Calculated properties

## monoclinic Li4CrReO6 in No. 5
DFT-r2SCAN results
average chromium spin moment with its induced spin polarisation included: 2.89 Bohr magnetons
average rhenium spin moment with its induced spin polarisation included: 1.87 Bohr magnetons

## Rh4GeSi3 in Pm
DFT-r2SCAN results
B0: 201 GPa